Simulation summary

orthorhombic Tl2Sr2NP [Pmmm] / PET-OMat-S (machine-learned potential) (remark: without LO-TO splitting) / highest phonon wavenumber at q = 0 (without LO–TO splitting): 400 cm⁻¹
trigonal PbZn5Se6 (lead zinc selenide) [P3m1] / MACE-MPA-0 (machine-learned potential) (remark: without LO-TO splitting) / highest phonon wavenumber at q = 0 (without LO–TO splitting): 217 cm⁻¹